Calculated properties

r2SCAN predicts that Ag2In (space group Cmcm) has a DOS at the Fermi level of 0.27 per eV per atom.

r2SCAN predicts that Sc₃Rh₂Pd (space group P4/mmm, tetragonal) has a DOS at the Fermi level of 0.41 per eV per atom.

r2SCAN gives Pd₅AuIn₆ (space group Cmmm, orthorhombic) a DOS at the Fermi level of 0.31 per eV per atom.

r2SCAN predicts that HfZr4Rh (space group C2/m) has a DOS at the Fermi level of 0.85 per eV per atom.

r2SCAN predicts that Cu8Zn3Si (space group P1) has a DOS at the Fermi level of 0.26 per eV per atom.

r2SCAN predicts that CuSbF₆ (space group P-31c, trigonal) has a DOS at the Fermi level of 0.12 per eV per atom.

r2SCAN predicts that La₃Cu₂Zn₂As₄ (space group P-3m1, trigonal) has a DOS at the Fermi level of 0.70 per eV per atom.

r2SCAN+rVV10 predicts that K₃Ga₂Sb₂ (space group Immm, orthorhombic) has a DOS at the Fermi level of 0.26 per eV per atom.

r2SCAN predicts that Y₃NiIn₃Si₂ (space group P-62m, hexagonal) has a DOS at the Fermi level of 0.50 per eV per atom.

r2SCAN gives LaInGe (space group P3m1, trigonal) a DOS at the Fermi level of 0.15 per eV per atom.

r2SCAN predicts that Y₆MnGa₂ (space group P-62m, hexagonal) has a DOS at the Fermi level of 0.70 per eV per atom.

r2SCAN predicts that HfTaGa (space group Ima2) has a DOS at the Fermi level of 0.35 per eV per atom.

r2SCAN gives Hf₆Zn₆O (space group Fd-3m, cubic) a DOS at the Fermi level of 0.80 per eV per atom.

r2SCAN predicts that La2AgAu4Si3 (space group P-4m2) has a DOS at the Fermi level of 0.47 per eV per atom.

r2SCAN+rVV10 gives Ti2AsSe2 (space group R-3m) a DOS at the Fermi level of 0.50 per eV per atom.

r2SCAN gives Co₂PdPt₃ (space group P4/mmm, tetragonal) a DOS at the Fermi level of 0.77 per eV per atom.